First-principles data

Within DFT-r2SCAN, an interstitial hydrogen atom in LiY6Mg22 in R3m is found to have a binding energy of one added H atom of 0.98 eV, a volume that one added H atom takes up of -0.1 Å³ and a change of the cell's net moment with one H atom added of 0.00 μB. An interstitial hydrogen atom in LiMg3Cu4Sb4 in P-43m was studied in DFT-r2SCAN, where its binding energy of one added H atom equals -0.91 eV, its volume that one added H atom takes up equals 6.4 Å³ and its change of the cell's net moment with one H atom added equals 0.00 μB. An interstitial hydrogen atom in BiSc5Te4 in Immm was studied in r²SCAN+rVV10, where its binding energy of one added H atom equals 0.15 eV, its volume that one added H atom takes up equals 5.6 Å³ and its change of the cell's net moment with one H atom added equals 1.97 μB. Within r²SCAN+rVV10, an interstitial hydrogen atom in Sc3ZrP4 in Pm-3m is found to have a binding energy of one added H atom of -1.04 eV, a volume that one added H atom takes up of 1.9 Å³ and a change of the cell's net moment with one H atom added of 0.00 μB. An interstitial hydrogen atom in Pd2Sn3 in P6_3/mmc was studied in DFT-r2SCAN, where its binding energy of one added H atom equals -0.71 eV, its volume that one added H atom takes up equals 8.9 Å³ and its change of the cell's net moment with one H atom added equals 0.00 μB. An interstitial hydrogen atom in TaMo7Ge4Si12 in P4/mmm was studied in DFT-r2SCAN, where its binding energy of one added H atom equals -0.96 eV. Within DFT-r2SCAN, interstitial H in InAl4N5 in I-4 (remark: may include the filling of a band) is found to have a binding energy of one added H atom of -2.61 eV. An interstitial hydrogen atom in MnCo6B3 in P6_3mc was studied in DFT-r2SCAN, where its binding energy of one added H atom equals -0.33 eV, its volume that one added H atom takes up equals 1.7 Å³, its change of the cell's net moment with one H atom added equals -0.11 μB and its net moment lost on adding one H atom equals 0.11 μB. Within r²SCAN+rVV10, an interstitial hydrogen atom in half-Heusler HfCoSb is found to have a binding energy of one added H atom of -1.27 eV, a volume that one added H atom takes up of 3.6 Å³ and a change of the cell's net moment with one H atom added of 0.89 μB. An interstitial hydrogen atom in MgHfN2 in I4_1/amd was studied in DFT-r2SCAN (remark: may include the filling of a band), where its binding energy of one added H atom equals -1.65 eV. Within DFT-r2SCAN, interstitial H in Ni2GaGe3 in P-4m2 (remark: in a cell of 12 atoms) is found to have a binding energy of one added H atom of -1.01 eV and a volume that one added H atom takes up of 6.2 Å³. Interstitial H in Tc3Al5B in Cmcm was studied in DFT-r2SCAN, where its binding energy of one added H atom equals 0.06 eV, its volume that one added H atom takes up equals 2.4 Å³ and its change of the cell's net moment with one H atom added equals 1.22 μB. An interstitial hydrogen atom in DyMgNi4 in F-43m was studied in DFT-r2SCAN (remark: 4f moments left out), where its binding energy of one added H atom equals 0.19 eV, its volume that one added H atom takes up equals 4.6 Å³ and its change of the cell's net moment with one H atom added equals -0.37 μB. An interstitial hydrogen atom in MgHf2N3 in Immm was studied in DFT-r2SCAN, where its binding energy of one added H atom equals -1.53 eV, its volume that one added H atom takes up equals 3.5 Å³ and its change of the cell's net moment with one H atom added equals 0.00 μB. An interstitial hydrogen atom in BaGd2O4 in Pnma was studied in DFT-r2SCAN (remark: may include the filling of a band), where its binding energy of one added H atom equals -2.09 eV. Within DFT-r2SCAN, an interstitial hydrogen atom in CoNi5Al2 in I4/mmm is found to have a binding energy of one added H atom of 0.22 eV, a volume that one added H atom takes up of 1.9 Å³, a change of the cell's net moment with one H atom added of -0.78 μB and a net moment lost on adding one H atom of 0.78 μB.